Simulation summary

tetragonal Hg2GeSiBi4 [I-4] was studied in SCAN+rVV10 (remark: doubtful: it includes the strain energy of another functional's geometry), where its formation energy equals 0.24 eV per atom.

Within vdW-DF, monoclinic Hf2SnPtSe8 [P2/m] is found to have a density of states within about 0.4 eV of the Fermi level of 0.342 states/eV per atom.

Within PET-OMat-S (machine-learned potential), tetragonal NiBiIn4 [P4/mmm] is found to have a formation energy of -0.02 eV per atom.

monoclinic ScBiAs2Se4Te2 [Cm] was studied in LDA, where its mean electron effective mass equals 0.22 electron masses.

Within PBEsol, monoclinic InHF2 [C2/m] is found to have a highest zone-centre vibration of the computed cell of 1445 cm⁻¹.

Within LDA, monoclinic Mg6Ga3Si2Ge [C2] (-1.6% (001) biaxial strain) is found to have a theoretical band gap of 0.00 eV.

tetragonal Al2PSb [P-4m2] (+2% (110) biaxial strain) was studied in r2SCAN, where its energy relative to the unstrained cell equals 6.529 meV/atom and its mean in-plane stress, positive in tension equals 2.078 GPa.

Within MACE-MPA-0 (machine-learned potential), orthorhombic Zr3VCN [Imm2] is found to have a formation energy of -0.78 eV per atom.

orthorhombic MoRh2 [Cmcm] was studied in WC, where its density of states within about 0.2 eV of the Fermi level equals 0.884 states/eV per atom.

Within r2SCAN, rhombohedral magnesium telluride [R3m] is found to have a lowest optical phonon at the zone centre (negative if imaginary) of 37.70 cm⁻¹, a mean lattice thermal conductivity at 300 K of 14.64 W/(m K), a lattice thermal conductivity across the c axis at 300 K of 14.66 W/(m K), a lattice thermal conductivity along the c axis at 300 K of 14.58 W/(m K) and a mean lattice thermal conductivity at 300 K with a single isotope of each element of 15.49 W/(m K).

hexagonal TaWS4 [P-6m2] was studied in HSE06+D3(BJ), where its bulk modulus equals 76 GPa.

tetragonal In4AsPSb2 [I-4] was studied in MACE-MPA-0 (machine-learned potential), where its shear modulus (Hill average) equals 18.44 GPa, its Young's modulus (Hill average) equals 48.80 GPa, its highest zone-centre vibration of the computed cell equals 290.1 cm⁻¹, its energy of mixing from In2AsSb and In2PSb in the I-42d structure equals -0.737 meV/atom, its Poisson's ratio (Hill average) equals 0.323 and its Vickers hardness (empirical estimate) equals 2.785 GPa.